Calculated properties

Crystal & Symmetry & System & Method & Result \\
\hline
Cu$_2$SeSiTe$_2$ & Cmc2$_1$ & - & r2SCAN+rVV10 & calculated bandgap energy 0.48 eV \\
MgO$_2$Zn & Pna2$_1$ & - & r2SCAN+rVV10, averaged at 300 K & average effective mass of holes 3.90 m_0 \\
KSiTe2 & P42/n & - & r2SCAN+rVV10 & calculated bandgap energy 1.73 eV \\
C$_6$Cr$_3$SbSnTe$_2$ & P3m1 & - & r2SCAN meta-GGA & ΔH$_f$ -0.06 eV/atom \\
FeO & Immm & - & r2SCAN+U & overpotential for the oxygen evolution reaction (OER) 0.93 V; ΔG(OH* → O*) 2.16 eV; Gibbs free energy of OH adsorption 0.58 eV; absolute deviation of ΔG_O − ΔG_OH from 1.6 eV 0.56 eV \\
Ba$_2$H$_4$Pd & I4/mmm & - & r2SCAN+rVV10 & ρ$_{calc}$ 5.26 g/cm3; formation energy ΔE$_{cp}$ relative to the most competing phases 20 meV per atom; E$_{coh}$ per atom 3.23 eV/atom \\
(10-10)-oriented Ba$_3$HfO$_9$Ti$_2$ surface & P-3m1 & sites: 1 & the study of adsorption in the RPA (on RPBE's orbitals and r2SCAN's structures) & E$_{ads}$^RPA(CO) -0.22 eV \\
diopside (CaMgO$_6$Si$_2$) & - & - & HSE06 hybrid DFT & calculated bandgap energy 7.08 eV \\
Nb$_{12}$O$_{33}$W & C2 & - & r2SCAN meta-GGA & cell volume per atom 13.9 Å3/atom \\
BaMg16Zn15Te32 & F222 & - & HSEsol & formation energy ΔE$_{cp}$ relative to the most competing phases 40 meV per atom \\
AsSe$_2$Tm$_3$ & Immm & - & r2SCAN meta-GGA & ΔH$_f$ -1.92 eV/atom \\
(001)-oriented BiC$_2$InZr$_3$ surface & P2/m & - & r2SCAN meta-GGA & E$_{vac}$ − E$_F$ 4.35 eV \\